First-principles data

Crystal, Space group, Case, Theory, Result
ZrO₂ (zirconia), -, "(001) thin film, ~8 Å thick", SCAN, electron affinity χ 3.07 eV
HfAl₂, Fd-3m, "gold atom occupying an aluminum lattice site, 25% Au substitution", WC, D(E) averaged from about 0.4 eV below to about 0.4 eV above EF 0.633 states/eV per atom
RhPd(110), P4/mmm, 9.6-Å-thick slab, DFT (PBEsol), ⟨dNN⟩ 2.650 Å; film thickness t from the outermost nuclear positions 7.728 Å; minimum nearest-neighbour distance 2.614 Å
3C-silicon carbide(110), -, H-capped slab of thickness 13.9 Å, HSE06@PBE, ionization energy 5.65 eV